| formula | space group | case | theory | calculated minimum direct band gap [eV] | hole effective mass (harmonic mean over directions) [m0] | E$_{strain}$ [meV atom⁻¹] | axial stress under uniaxial loading (tensile positive) [GPa] |
|---|---|---|---|---|---|---|---|
| InSbF$_6$ | C2/m | +3% axial strain along [100] at fixed cross-section | HSE06 | 4.755 | 0.964 | 0.231 | 1.210 |